Calculated properties

Within DFT (PBEsol), Sn2Pb5Se7 (Immm, #71) (Immm order with 48% unlike pairs) is found to have an energy measured from that of the Immm ordering with an unlike-pair fraction of 43% of 0.117 meV/atom.